Computed values

Crystal; Symmetry; System; Functional; Calculated band gap [eV]
Ba4Au3; -; (10-11) film, about 9 Å thick, with Sr for the outermost Ba; DFT-HSE06; 0.00
B4La3; Immm, orthorhombic; -; HISS; 0.00